{"compound": "ordered Ba0.5Sr0.5PtGa", "space_group": "P-3m1, #164", "method": "DFT (r2SCAN)", "theoretical band-gap energy (incl. SOC) [eV]": 0.00}
{"compound": "Hf6FeCo5", "space_group": "Immm", "method": "DFT (r2SCAN)", "theoretical band-gap energy (incl. SOC) [eV]": 0.00}
{"compound": "WFe4Ni15 intermetallic", "space_group": "P4/mmm, #123", "method": "DFT (r2SCAN)", "theoretical band-gap energy (incl. SOC) [eV]": 0.00}
{"compound": "iridium molybdenum silicide (Ir2MoSi)", "space_group": "P4/mmm, #123", "method": "DFT (r2SCAN)", "theoretical band-gap energy (incl. SOC) [eV]": 0.00}
{"compound": "MgHfCuZn", "space_group": "F-43m", "method": "DFT (r2SCAN)", "theoretical band-gap energy (incl. SOC) [eV]": 0.00}
{"compound": "Ag2SiTe3", "space_group": "Imm2", "method": "hybrid DFT (HSE06)", "theoretical band-gap energy (incl. SOC) [eV]": 0.00}
{"compound": "rubidium sodium indium iodide (RbNaInI6)", "space_group": "P1, #1", "method": "r2SCAN+rVV10", "theoretical band-gap energy (incl. SOC) [eV]": 0.00}
{"compound": "Pa2CCl2", "space_group": "R-3m, #166", "method": "hybrid DFT (HSE06)", "theoretical band-gap energy (incl. SOC) [eV]": 0.00}
{"compound": "lanthanum scandium antimonide (LaScSb2)", "space_group": "R-3m, #166", "method": "hybrid DFT (HSE06)", "theoretical band-gap energy (incl. SOC) [eV]": 0.00}
{"compound": "scandium platinum germanide (Sc2PtGe)", "space_group": "P21/m, #11", "method": "DFT (r2SCAN)", "theoretical band-gap energy (incl. SOC) [eV]": 0.00}
{"compound": "Ca3Pd2Au9", "space_group": "Immm", "method": "DFT (r2SCAN)", "theoretical band-gap energy (incl. SOC) [eV]": 0.00}
{"compound": "LaPdAu", "space_group": "P-62m", "method": "DFT (r2SCAN)", "theoretical band-gap energy (incl. SOC) [eV]": 0.00}
{"compound": "TaCoNiRh intermetallic", "space_group": "Pmmm, #47", "method": "DFT (r2SCAN)", "theoretical band-gap energy (incl. SOC) [eV]": 0.00}
{"compound": "Sc2Ir2Al intermetallic", "space_group": "Immm, #71", "method": "DFT (r2SCAN)", "theoretical band-gap energy (incl. SOC) [eV]": 0.00}
{"compound": "zinc-blende GaBi", "space_group": "F-43m", "method": "hybrid DFT (HSE06)", "theoretical band-gap energy (incl. SOC) [eV]": 0.00}
{"compound": "Au9InBi2 intermetallic", "space_group": "P-1, #2", "method": "hybrid DFT (HSE06)", "theoretical band-gap energy (incl. SOC) [eV]": 0.00}
{"compound": "cesium scandium telluride (Cs2ScTe3)", "space_group": "Cmcm, #63", "method": "hybrid DFT (HSE06)", "theoretical band-gap energy (incl. SOC) [eV]": 0.00}
{"compound": "strontium yttrium tin oxide (Sr2Y2Sn2O)", "space_group": "I4/mmm, #139", "method": "hybrid DFT (HSE06)", "theoretical band-gap energy (incl. SOC) [eV]": 0.00}
{"compound": "tantalum vanadium germanide (TaVGe)", "space_group": "Pnma, #62", "method": "DFT (r2SCAN)", "theoretical band-gap energy (incl. SOC) [eV]": 0.00}
{"compound": "sodium hafnium tin telluride (Na2HfSnTe4)", "space_group": "P2/m, #10", "method": "r2SCAN+rVV10", "theoretical band-gap energy (incl. SOC) [eV]": 0.00}
{"compound": "Gd2Pd2Pb intermetallic", "space_group": "P4/mbm, #127", "method": "DFT (r2SCAN)", "theoretical band-gap energy (incl. SOC) [eV]": 0.00}
{"compound": "Ba2ZnSn3", "space_group": "Pmm2", "method": "DFT (r2SCAN)", "theoretical band-gap energy (incl. SOC) [eV]": 0.00}
{"compound": "Li6AuSn", "space_group": "R-3m", "method": "DFT (r2SCAN)", "theoretical band-gap energy (incl. SOC) [eV]": 0.00}
{"compound": "strontium platinum phosphide (SrPtP2)", "space_group": "P2/m, #10", "method": "DFT (r2SCAN)", "theoretical band-gap energy (incl. SOC) [eV]": 0.00}
{"compound": "NbWMo4 intermetallic", "space_group": "Cmmm, #65", "method": "DFT (r2SCAN)", "theoretical band-gap energy (incl. SOC) [eV]": 0.00}
{"compound": "B8O", "space_group": "P21/m, #11", "method": "hybrid DFT (HSE06)", "theoretical band-gap energy (incl. SOC) [eV]": 3.40}
{"compound": "SrMgIr2Ga2", "space_group": "P-3m1", "method": "DFT (r2SCAN)", "theoretical band-gap energy (incl. SOC) [eV]": 0.00}
{"compound": "Y3AgAu2Zn2In", "space_group": "Amm2, #38", "method": "DFT (r2SCAN)", "theoretical band-gap energy (incl. SOC) [eV]": 0.00}
{"compound": "Au6GeBi2", "space_group": "P-3m1, #164", "method": "DFT (r2SCAN)", "theoretical band-gap energy (incl. SOC) [eV]": 0.00}
{"compound": "Pt4B3", "space_group": "C2/c", "method": "DFT (r2SCAN)", "theoretical band-gap energy (incl. SOC) [eV]": 0.00}
{"compound": "Cs2In7Bi intermetallic", "space_group": "P-4m2, #115", "method": "DFT (r2SCAN)", "theoretical band-gap energy (incl. SOC) [eV]": 0.00}
{"compound": "K3Po2", "space_group": "C2/c, #15", "method": "r2SCAN+rVV10", "theoretical band-gap energy (incl. SOC) [eV]": 0.00}